| compound | symmetry | system | functional | remark | result |
|---|---|---|---|---|---|
| scheelite-type zirconium(IV) silicate | - | Zr_Si | r2SCAN with HSE06 band edges | - | full width at half maximum of the emission band at 300 K for electron capture at charge +1 0.68 eV |
| hexagonal Nb3VS6 (0001) | P6322, No. 182 | V termination above 3 S | DFT-r2SCAN | - | electron work function 2.89 eV |
| tetragonal Pd5CdP (101) | P4/mmm, No. 123 | half a layer of Pd termination above Pd and Pd | DFT-r2SCAN | - | electron work function 4.48 eV |
| Ag2BeGeS4 | I-4 | Ge on Be's site | r2SCAN with HSE06 band edges | further charges may be stable | full width at half maximum of the emission band at 300 K for electron capture at charge +2 0.45 eV |
| monoclinic Mg2ZnTe3 | Cc, No. 9 | Fe_Mg, site 4a at 0 0.08 0 | r2SCAN+rVV10 with HSE06 band edges | further charges may be stable | ZPL position for hole capture by a center of charge -1 2.16 eV; reorganisation energy λ for hole capture by a centre of charge -1 0.15 eV; peak photon energy emitted if hole capture by the -1 charge state is radiative 2.01 eV; free-to-bound emission linewidth at 300 K (hole capture in charge state -1) 0.21 eV |
| wurtzite zinc monoxide | - | In_Zn–Na_Zn pair | DFT-HSE06 | a level of Na_Zn may be missing | binding energy Eb (Fermi level at the valence band maximum, isolated defects minus complex) 0.50 eV; binding energy Eb (Fermi level in the middle of the gap, isolated defects minus complex) 0.50 eV; binding energy Eb (Fermi level at the conduction band minimum, isolated defects minus complex) 0.50 eV; binding energy Eb (neutral pair from neutral constituents, isolated defects minus complex) 3.03 eV |
| HfO2 (hafnium dioxide) | - | interstitial bromine diffusion, polar orthorhombic, singly positive | DFT-r2SCAN | this method missed its lab check | activation energy for migration along [1 0 0] 1.14 eV |
| PdCrTeO6 | P42nm | (001) surface, ending in half a plane of TeO2 over 2 O | DFT-r2SCAN | - | electron work function 5.32 eV |
| CdSeTe (37.5% Te) | P63mc, No. 186 | statistically disordered mixed crystal | r2SCAN+rVV10 | - | average volume per atom 30.6 Å3/atom |
| orthorhombic Hg2BeTe3 | Cmc21, No. 36 | V_Te, site 8b at 0.15 0.19 0.39 | DD-RSH-CAM | - | (2+/0) thermodynamic transition level above the valence band edge 0.38 eV; (2+/0) thermodynamic transition level below the conduction band edge 1.05 eV; (0/2-) thermodynamic transition level above the valence band edge 1.13 eV; (0/2-) thermodynamic transition level below the conduction band edge 0.30 eV |
| Ni0.5Mg0.5WO4 | P2/c, No. 13 | statistically disordered mixed crystal | r2SCAN+U | - | average nearest-neighbor distance d(Ni–O) 2.07 Å; average nearest-neighbor distance d(Mg–O) 2.09 Å |
| orthorhombic RbCdCl3 (rubidium cadmium trichloride) | Pnma, No. 62 | Cd_Rb | r2SCAN+rVV10 with HSE06 band edges | - | no. of unpaired electrons for defect charge +1 0.00; no. of unpaired electrons for defect charge 0 1; no. of unpaired electrons for defect charge -1 0.00 |